DFT results

MoOCl₃* + Zn* → MoOCl₂* + ZnCl* on Mo(110) predosed to 14.3 Zn per nm², A = 1.12 nm²
functional: optB88-vdW//rev-vdW-DF2
remark: the same calculation in rev-vdW-DF2 missed its lab check on clean surfaces' barriers; a lower minimum lies just before the saddle; the top lies below the separated reactants or products
activation barrier from reactants adsorbed at infinite separation: -0.02 eV

Si (silicon) in Fd-3m, interstitial Cr at the Frank partial of vacancy type, Burgers vector 1/3⟨111⟩, line along ⟨110⟩, fault plane (111), core structure: 5/7 ring, with every atom fourfold, one defect per 15.4 Å of line
functional: HSE06 on r²SCAN geometries
remark: the same calculation in r2SCAN missed its lab check
Eb to the dislocation (Eb > 0 attractive), EF − E_VBM = 0.17 eV: 0.49 eV
Eb to the dislocation (Eb > 0 attractive), EF − E_VBM = 0.92 eV: 0.76 eV

m-hafnium dioxide, Sn incorporated on the Hf sublattice next to Nb incorporated on the Hf sublattice, charge 0, spin 1/2, about C1 symmetry, nucleus: Nb with 7 O at 1.98 to 2.27 Å, part of the defect and with the most spin
functional: r²SCAN on HSE06 geometries
remark: transition-metal guests' couplings missed their lab check; much of the isotropic part may be the PAW potential's error; the PAW potential put a test molecule's isotropic part far off; the orbital term is left out, and may be large; in a test radical the isotropic part was over 25% off the all-electron value
⁹³Nb Fermi contact hyperfine coupling a_iso: -261 MHz

unmodified iridium (111), ordered monolayer of the thiol C11H22S (R-SH → RS* + ½ H2, R = undec-10-enyl), grafting density 3.93 molecules/nm², 1 per simulation cell
functional: BEEF-vdW on rev-vdW-DF2 geometries
remark: this kind of calculation missed its lab check; such changes were mostly too negative
WF shift vs. uncoated substrate: -1.55 eV

3C-SiC (F-43m) with Pb on 1.56% of the C sites (7.6×10²⁰ cm⁻³), periodic array of neutral dopants, at the undoped r2SCAN lattice, no spin-orbit coupling
functional: TASK on r²SCAN geometries
remark: not checked against measurements
shift of the valence band maximum on doping, referenced to the host atomic cores: -0.134 eV
fraction of spectral weight preserved at the valence band edge: 85 %
projection of the VBM state onto Pb: 1.1 %
CBM energy of the doped crystal relative to the pristine CBM, after alignment at the host cores: -0.037 eV
Bloch spectral weight of the CB edge: 96 %
Pb-projected weight of the conduction-band edge: 1.9 %

zinc blende aluminum antimonide, interstitial K
functional: DFT-HSE06
remark: a lower state may be missing; this method missed its lab check
highest stable charge state: 1 e
lowest thermodynamically stable charge state: 0.00 e

amorphous In-Zn mixed oxide with a molar In-to-Zn ratio of 1:3, O atom (bonded to 1 In and 3 Zn; 3.75 Å from the defect) at interstitial H (charge +1; as a hydroxyl; nearest metals Zn at 2.4 Å, Zn at 2.4 Å, Zn at 2.6 Å, Zn at 2.6 Å and In at 2.6 Å)
functional: DFT-r2SCAN
remark: not checked against measurements; a learned potential made the glass; without the cell's charged background, about 0.2 eV higher per unit of positive charge; with the core hole its sign may differ
initial-state chemical shift of the O 1s binding energy from its mean in the defect-free film: 0.52 eV
initial-state O 1s core-level binding energy shift relative to the same atom in the defect-free structure: 0.00 eV

amorphous In-Ga mixed oxide with a molar In-to-Ga ratio of 1:2, Ga atom (bonded to 4 O; 2.91 Å from the defect) at an O vacancy (charge 0; the missing O was bonded to 2 In and 1 Ga; nearest metals Ga at 1.4 Å, In at 2.1 Å, In at 2.5 Å, Ga at 2.9 Å and Ga at 3.3 Å)
functional: LAK on r²SCAN geometries
remark: such values missed their lab check; a learned potential made the glass
⁷¹Ga quadrupolar coupling constant C_Q: -7.9 MHz

bare W(110), surface W atom (bonded to 10 W, and to Cl and Al of the adsorbate; 0.1 Å above the adsorbate-free surface's top heavy atom; one of 2 alike) beside intact adsorbed AlCl3, coverage 0.88 per nm²
functional: RPBE ΔSCF on r²SCAN+rVV10 geometries
remark: its lab check passed, but had no case like this; at best metastable, as a reacted form is lower
W 4f7/2 binding energy (referenced to the Fermi level, calibrated to one measured line): 31.34 eV
XPS chemical shift of W 4f7/2 from the substrate component: -0.05 eV

In-Ga-Zn oxide (amorphous, 1:4:1 metal atomic ratio), Ga atom (bonded to 4 O; 3.92 Å from the defect) at interstitial H (charge -1; as a hydroxyl; nearest metals Ga at 2.4 Å, In at 2.7 Å, Ga at 3.0 Å, Ga at 3.3 Å and Ga at 3.4 Å)
functional: LAK on r²SCAN geometries
remark: such values missed their lab check; a learned potential made the glass; metals trap two of the electrons, and in HSE06 such forms are almost never as stable as charge +1; includes a lasting rearrangement of the glass
⁷¹Ga quadrupolar coupling constant C_Q: 14.9 MHz

hexagonal boron nitride, interstitial H next to Mg incorporated on the B sublattice, at the measured lattice, charge -1, spin 1/2, about Cs symmetry, nucleus: Mg with 4 N at 1.95 to 2.25 Å and 1 H at 2.07 Å, part of the defect, 2.36 Å from the atom with the most spin
functional: DD-PBE0 on HSE06 geometries
remark: this charge is never the stable one
CQ(²⁵Mg): 16.4 MHz
spin density integrated over the atom's Voronoi cell: 0.182 electrons

hydroxylated α-Al2O3(0001), with 15.3 bridging OH per nm², band of the bend of OH bonded to two Al (the highest in wavenumber of 3 such; one mode per cell) at the reacting site after the step O-SiMe3* + TiCl4 → O-TiCl3* + SiMe3Cl (earlier: SiMe3(NMe2) binds at O-H and loses NMe2 as HNMe2), 1.4 nm² cell
functional: DFT-PBEsol
remark: such values missed their lab check in r2SCAN+rVV10; the product may have lower forms
harm. freq.: 947 cm-1

Ru(0001) (clean surface), N atom (bonded to H and 2 C, and to Ru of the surface) of intact adsorbed HNEtMe, adsorbed at a surface density of 0.99 × 10¹⁴ per cm²
functional: r²SCAN+rVV10
N–H bond length: 1.02 Å
N-C bond length (min): 1.47 Å
length of the longest nitrogen–carbon bond: 1.49 Å
adsorbate–surface N–Ru bond length: 2.24 Å
height relative to the topmost heavy atom of the surface before adsorption: 2.3 Å

ZrN (zirconium mononitride) in Fm-3m, Ti randomly substituted for Zr, concentration 24% on the zirconium sublattice, 12.0 per 100 sites overall, frozen ions, orientationally averaged
functional: LDA + Kubo-Greenwood on PBEsol geometries
ρ0: 4.7 uOhm cm
residual resistivity per unit defect concentration: 0.39 μΩ cm per % of sites

wurtzite beryllia in P6₃mc, interstitial H next to interstitial H, charge 0, C3v symmetry, local vibrational mode: the 2nd highest of 3, mainly a rattling of the whole H2 molecule, 2-fold degenerate
functional: DFT-r2SCAN
Δω_harm (H → D at both defect H atoms): -388.5 cm-1
H/D wavenumber ratio in the harmonic approximation on deuteration of both of the defect's hydrogen atoms: 1.351

amorphous In-Zn oxide (In:Zn = 2:1), O atom (bonded to 2 In and 2 Zn at 1.95 to 2.18 Å), defect-free, quenched sample 7
functional: LAK on r²SCAN geometries
remark: such values missed their lab check; a learned potential made the glass
C_Q(¹⁷O): 2.92 MHz

BaF₂(111) surface, reaction Ba(CO)* + 2 F* → Ba vacancy + BaF2(CO)(g) at a top Ba atom (originally bonded to 7 F), cell area 1.48 nm²
functional: rev-vdW-DF2//r²SCAN+rVV10
remark: not checked against measurements
desorption energy (E_des) of the etch product: 5.43 eV

SnO₂ (stannic oxide) in P4₂/mnm, decohesion between adjacent (101) planes, rutile structure, cleaved between atomic layers 1.03 Å apart, both surfaces O-terminated
functional: r²SCAN+rVV10 on r²SCAN geometries
remark: not checked against measurements
ideal work of separation to form two surfaces relaxed with (1×1) periodicity: 3.87 J m⁻²
unrelaxed cleavage energy (total for both faces): 4.63 J m⁻²
peak cohesive stress in unrelaxed cleavage, approximated by the stress at r2SCAN's peak-stress opening: 36.9 GPa

CpTa(CO)4 + HBr gas-phase protolysis to TaBr(CO)₄ + CpH
functional: ωB97M-V//ωB97X-D3(BJ)
Eckart-barrier tunneling enhancement factor at the highest saddle point at 100 °C: 1
Eckart-barrier tunneling enhancement factor at the highest saddle point at 200 °C: 1
Eckart-barrier tunneling enhancement factor at the highest saddle point at 300 °C: 1
Eckart-barrier tunneling enhancement factor at the highest saddle point at 400 °C: 1

bare β-Si3N4(10-10), surface Si atom (bonded to 3 N and H; 0.3 Å above the adsorbate-free surface's top heavy atom) beside intact adsorbed ZnEt2, coverage 0.76 per nm²
functional: r²SCAN ΔSCF on r²SCAN+rVV10 geometries
remark: its lab check passed, but had no case like this; at best metastable, as a reacted form is lower
Si 2p3/2 binding energy (referenced to the vacuum level of the adsorbate-free surface, calibrated to one measured line): 107.28 eV
XPS chemical shift of Si 2p3/2 from the substrate component: -0.10 eV
ΔBE_initial(Si 2p3/2) vs. substrate peak: 0.38 eV
screening component of the substrate-referenced silicon 2p3/2 binding-energy shift: -0.48 eV

NbC (niobium(IV) carbide) in Fm-3m, Bi diffusion by exchange with a vacancy, C-site substitutional–vacancy pair, vacancy also on the C site
functional: DFT-r2SCAN
remark: not checked against measurements; activation energies built on it missed their lab check
Em (3D): 3.39 eV
highest saddle-point energy for solute jumps, relative to the most stable solute–vacancy pair: 2.87 eV

2×1 reconstructed Si₀.₅Ge₀.₅(100) surface, each dimer atom bearing one H, with F substituted for H at a density of 4.9 per square nanometre, recoil ejection of F from the surface, PKA: outermost F with 1 F–Si bond to the surface, direction: outward normal, cell: 1.22 nm², temperature: 0 K
functional: r²SCAN molecular dynamics
remark: not checked against measurements
estimated final outward KE of escaped F₃Si following a recoil of 5.379 eV: 0.16 eV
estimated final outward KE of escaped F₃Si following a recoil of 6.317 eV: 0.47 eV
estimated final outward KE of escaped F₃Si following a recoil of 7.826 eV: 0.82 eV
estimated final outward KE of escaped F₃Si following a recoil of 8.71 eV: 0.99 eV
outward kinetic energy of escaped fluorine (estimated, 9.694 eV recoil): 0.47 eV

In-Ga-Zn oxide (amorphous, 2:1:1 metal atomic ratio), In atom (with a share of the trapped electrons; neighbours O at 2.17, 2.21, 2.25 and 2.44 Å; nearest metal Ga at 3.18 Å; 4.09 Å from the defect) at interstitial H (charge -1; as a hydroxyl; nearest metals Ga at 2.2 Å, Zn at 2.3 Å, In at 2.4 Å, In at 3.0 Å and In at 3.0 Å)
functional: DFT-r2SCAN
remark: such values missed their lab check, which had only other elements; a learned potential made the glass; it may ionize in a larger cell; metals trap two of the electrons, and in HSE06 such forms are almost never as stable as charge +1
¹¹⁵In NMR quadrupolar coupling parameter C_Q: -123 MHz
η (EFG): 0.41

Zn₄SeS₃ in P-43m, P incorporated on the Se sublattice, chemically ordered alloy
functional: DD-RSH-CAM
distance between P and its nearest neighbor S in the +3 charge state: 2.13 Å
P dopant offset from the lattice site at q = +3: 1.61 Å
distance between P and its nearest neighbor S in the +1 charge state: 2.20 Å
P dopant offset from the lattice site at q = +1: 0.87 Å
distance between P and its nearest neighbor Zn in the 0 charge state: 2.35 Å
P dopant offset from the lattice site at q = 0: 0.04 Å